{"compound": "orthorhombic BaSr₅Zn₆", "space_group": "Cmmm", "method": "DFT-r2SCAN", "volume per atom [Å3/atom]": 30.1}